Computed values

cubic O3Y2 (Ia-3), N at the O position paired with Ge at the Y position, charge +3, spin 1/2, on the Y site with 6 O at a mean 2.28 Å, about C1 symmetry, nucleus: Y with 5 O at 2.16 to 2.28 Å, 3.27 Å from the atom with the most spin; HSE06 hybrid DFT (remark: the isotropic part lacks core polarization); principal ⁸⁹Y hyperfine value (smallest in size) -0.07 MHz; principal ⁸⁹Y hyperfine value (middle in size) -0.07 MHz; principal ⁸⁹Y hyperfine value (largest in size) -1.05 MHz